* SrAuP (space group Cmcm): HSE06 calculated band gap 0.00 eV
* NbPt2 (space group Immm), ε_biax = +1.6% in the (001) plane: r2SCAN+SOC calculated band gap 0.00 eV
* MnAu2Ga (space group Fm-3m), +2.4% uniaxial strain along [110]: r2SCAN+rVV10 calculated band gap 0.00 eV
* CaPb3 (space group Pm-3m): HSE06 calculated band gap 0.00 eV; vs experimental value: band gap = 0 eV (L1_2, a metal, no gap)
* Ga2In2AsSb3 (space group R3m): HSE06 calculated band gap 0.00 eV
* LaScNi2Ga2 (space group C2/m): HSE06 calculated band gap 0.00 eV
* Sr2CdSn3 (space group Cm): HSE06 calculated band gap 0.00 eV
* Pb2Sn2SSe3 (space group Pmm2): HSE06 calculated band gap 0.28 eV
* TiIrCu4 (space group F-43m): HSE06 calculated band gap 0.00 eV
* BaMg2O3 (space group Immm), pressurized to 2 GPa: HSE06 calculated band gap 4.74 eV
* ZrGa2 (space group Cmcm): HSE06 calculated band gap 0.00 eV
* boron monoselenide (space group R-3m): DD-r2SCANH calculated band gap 2.85 eV